DFT results

Task: estimate the PBEsol ΔSCF on r2SCAN+rVV10 geometries result for a Br atom (bonded to Ti, and to 2 Mo of the surface; one of 2 alike) of intact adsorbed TiBr4 on bare Mo(110) (coverage 0.89 per nm²) (remark: not checked against measurements; partly dissociated, with a bond stretched by over 18%; at best metastable, as a reacted form is lower).
Answer: Br 3d5/2 binding energy shift relative to Br bonded to Ti in gas-phase TiBr4 (work function of the adsorbate-free surface added) -1.55 eV